## m-hafnium(IV) oxide, Ru in an interstitial position, charge +2, spin 1, about Ci symmetry, nucleus: Hf with 7 O at 2.04 to 2.21 Å, 2.97 Å from the atom with the most spin, mean of 2 alike
HSE06 results
remark: hardly checked against measurements for such a metal; the ground state is unsure; the isotropic part lacks core polarization
isotropic component of the ¹⁷⁷Hf hyperfine tensor: 3.08 MHz
¹⁷⁷Hf dipolar HFC A_dip (A∥ = A_iso + 2A_dip): -0.16 MHz

## ordered Hf0.5Zr0.5O2 (space group Pc), oxygen divacancy, polar orthorhombic phase, Hf and Zr in alternate (001) planes, charge -1, spin 1/2, on the O site with 2 Hf and 2 Zr at a mean 2.19 Å and the O site with 2 Hf and 2 Zr at a mean 2.19 Å, about C1 symmetry, nucleus: Hf with 7 O at 2.04 to 2.26 Å, 3.5 Å from the atom with the most spin
r2SCAN on HSE06 geometries results
remark: hardly checked against measurements for such a metal; this charge is never the stable one; the isotropic part lacks core polarization
isotropic component of the ¹⁷⁷Hf hyperfine tensor: 9.26 MHz
¹⁷⁷Hf dipolar HFC A_dip (A∥ = A_iso + 2A_dip): -0.43 MHz

## hafnon (hafnium(IV) silicate), O-site N, charge +2, spin 1/2, about C1 symmetry, nucleus: Hf with 7 O at 2.01 to 2.46 Å and 1 N at 2.19 Å, 2.19 Å from the atom with the most spin
DD-PBE0 on HSE06 geometries results
remark: a lower, rearranged state exists; the isotropic part lacks core polarization
isotropic component of the ¹⁷⁷Hf hyperfine tensor: -12.8 MHz
¹⁷⁷Hf dipolar HFC A_dip (A∥ = A_iso + 2A_dip): -0.63 MHz